Sc3MnCu2Pb3 (Amm2) by PBEsol (remark: doubtful: the cell and its end members may not have kept one structure) => E_mix (ref. ScCuPb and ScMnPb, both P-62m) 13.65 meV atom⁻¹